{"formula": "USbTe", "sg": "P4/nmm", "case": "neutral Te vacancy, 24-atom supercell, elemental reference states", "xc": "optPBE-vdW", "remark": "doubtful: it includes the strain energy of another functional's geometry", "defect formation energy [eV]": 3.6}
{"formula": "TaNb4Mn5", "sg": "P4/mmm", "case": "(101) surface, 8.9 Å film", "xc": "r2SCAN", "work function [eV]": 3.8}
{"formula": "Fe2Co", "sg": "I4/mmm", "case": "(110) surface, 9.9 Å film", "xc": "HSE06", "remark": "doubtful: the cells may be in different spin or electronic states, so their differences needn't come from the stated change", "density of states within about 0.2 eV of the Fermi level [states/eV per atom]": 0.296, "spin polarisation near the Fermi level [%]": -12.41, "largest spin moment on one atom [μB]": 3.290}
{"formula": "BeHg4Se5", "sg": "I-4", "case": "P substituting for Se (next to 4 Hg), 20% P", "xc": "WC", "computed gap between filled and empty levels [eV]": 0.000}
{"formula": "Ag4Zn3", "sg": "I4/mmm", "case": "(100) facet, 7.6 Å slab", "xc": "HISS", "remark": "doubtful: it includes the strain energy of another functional's geometry", "surface energy [J/m²]": 1.0}
{"formula": "HfCoGe", "sg": "Pnma", "case": "(001) facet, 3.6 Å slab", "xc": "HISS", "density of states within about 0.2 eV of the Fermi level [states/eV per atom]": 0.421}
{"formula": "Ga3Al2N2P3", "sg": "Cm", "case": "(010) facet, 3.6 Å slab", "xc": "HSE06", "ionization potential [eV]": 6.4}
{"formula": "Ag3Cu4", "sg": "R-3m", "xc": "r2SCAN", "computed band gap [eV]": 0.0}